crystal  space group  method  net magnetization [μ_B/atom]
CsIn(SeO3)Br2  P-1  HSE06  0.00
Sc8Sb7Te  Fm-3m  r2SCAN+rVV10  0.00
Ge3Te2Cl6  P-3  r2SCAN+rVV10  0.00
CsSbTe4  P21/c  r2SCAN+rVV10  0.00
Si2B  I41/amd  r²SCAN  0.00
LiY2NCl2  P-3m1  r2SCAN+D4  0.00
Ge3Se2  P-3m1  HSE06  0.00
Sc3ZrCoRh3SbTe3  Cm  r2SCAN+rVV10  0.00